formula & space group & functional & result \\
\hline
rhombohedral In₂Lu₂S & R3̄m, #166 & r²SCAN & density of states within about 0.2 eV of the Fermi level 0.511 states/eV per atom \\
SrC2 & C2/m & GGA-PBEsol & lowest optical phonon at the zone centre (negative if imaginary) 59.58 cm⁻¹ \\